Fd-3m MgSc2S4(110) on F-43m SiC(110) by r²SCAN+rVV10 with HSE06 band edges => valence offset (film less substrate) -0.16 eV, conduction offset (film less substrate) 0.23 eV